DFT results

[ensemble Monte Carlo (on r2SCAN's valleys corrected by HSE06)] thortveitite-type scandium pyrosilicate: electron velocity roll-off from the peak field E_p to 2E_p = 6 %, electron peak velocity v_peak = 0.69 10⁷ cm/s, field strength at which the electron drift velocity rises to 90% of its maximum = 1200 kV/cm, longitudinal electron mobility (∥ E, Monte Carlo) = 23 cm2/V·s, average energy per electron in an electric field of 300 kV/cm = 0.060 eV, mean electron velocity over the first 50 nm of travel (E = 300 kV/cm) = 0.39 10⁷ cm/s